* Cu2GaInS4 [No. 82], vacant In site, under the most favorable growth conditions for the defect: r2SCAN with HSE06 band edges (remark: further charges may be stable) ΔEf(q = -3) with the Fermi energy at the VBM 4.80 eV